Calculated properties

crystal & symmetry & system & method & remark & surface energy σ [J/m²] & expt. \\
\hline
alpha-PbO2-type titania(110) & - & 10.5 Å slab & vdW-DF3-opt1 & doubtful: it includes the strain energy of another functional's geometry & 1.27 & TiO2 (rutile, P42/mnm): mean surface energy = 2.2 J/m² (anhydrous surface) \\
Pt4AuCu & P4/mmm & (101) surface, 10.7 Å film & vdW-DF3-opt1 & doubtful: it includes the strain energy of another functional's geometry & 1.93 & - \\
CuGePS(112̄0) & R3m & 7.5 Å slab & SevenNet-l3i5 (machine-learned potential) & - & 0.48 & - \\
scandium hafnium tin carbide Sc₃HfSn₂C₂ & P3m1 & (112̄0) facet, 5.0 Å slab & optB88-vdW & doubtful: it includes the strain energy of another functional's geometry & 1.90 & - \\
WMo₂Ge₄Si₂(100) & Fmm2 & 9.2 Å slab & MACE-MPA-0 (machine-learned potential) & - & 1.40 & - \\
Mg4Cu5Zn & P4/mmm & (110) surface, 6.5 Å film & SevenNet-0 (machine-learned potential) & - & 0.86 & - \\
Nb2V3Al & P63/mmc & (10-10) surface, 12.7 Å film & SG4 & doubtful: it includes the strain energy of another functional's geometry & 2.86 & - \\
lead cadmium telluride Pb₄CdTe₅ & C2/m & (100) facet, 3.9 Å slab & MACE-MPA-0 (machine-learned potential) & - & 0.24 & - \\
Nb5V & C2/m & (100) surface, 14.5 Å film & r2SCAN+SOC & doubtful: it includes the strain energy of another functional's geometry & 2.29 & - \\
Ba2RhPdGa & P4/nmm & (101) surface, 8.5 Å film & vdW-DF2 & doubtful: it includes the strain energy of another functional's geometry & 0.72 & - \\
HfFeP & Pnma & (100) surface, 6.2 Å film & SevenNet-l3i5 (machine-learned potential) & - & 1.84 & - \\
ZrS₂ (zirconium(IV) sulfide) & Fd3̄m & (001) facet, 5.1 Å slab & LDA & doubtful: it includes the strain energy of another functional's geometry & 0.66 & - \\
Fe2CoPt2Ni & P4mm & (110) surface, 7.5 Å film & GGA-PBEsol & - & 2.48 & - \\
Ti-Pt-Au-Cu compound TiPtAuCu & I4̄m2 & (100) facet, 9.7 Å slab & EAM (force field) & - & 1.59 & - \\
Pb2CdSSe2 & Imm2 & (100) surface, 10.3 Å film & LDA & doubtful: it includes the strain energy of another functional's geometry & 0.68 & - \\
V-Mn compound V₁₀Mn & C2/m & (001) facet, 9.7 Å slab & r2SCAN+rVV10 & - & 3.21 & - \\
Ta-W-Mo compound TaWMo₂ & P4/mmm & (110) facet, 9.0 Å slab & LDA & doubtful: it includes the strain energy of another functional's geometry & 3.43 & - \\
Al₂CO (aluminium monoxycarbide) & I4̄2d & (110) facet, 4.7 Å slab & HSEsol & doubtful: it includes the strain energy of another functional's geometry & 2.22 & - \\
MgCd₂SSe₂(100) & Imm2 & 12.6 Å slab & PET-MAD-S 1.6 (machine-learned potential) & - & 0.46 & - \\
Ba₂ZnAsSb(100) & P2₁/m & 14.9 Å slab & GGA-PBEsol & - & 0.31 & - \\
Ir-Cu-Al compound Ir₄CuAl₅ & P4/mmm & (110) facet, 8.4 Å slab & r2SCAN+SOC & doubtful: it includes the strain energy of another functional's geometry & 1.93 & - \\
La-Cu-Ga compound La₂Cu₃Ga₆ & P6̄2m & (101̄0) facet, 6.6 Å slab & r²SCAN & - & 1.24 & - \\
chromium silicide Cr₃Si₄ & I4/mmm & (110) facet, 10.7 Å slab & r2SCAN+rVV10 & - & 2.21 & - \\
Pt-Cu compound Pt₂Cu & Cmcm & (010) facet, 11.5 Å slab & r²SCAN & - & 2.34 & - \\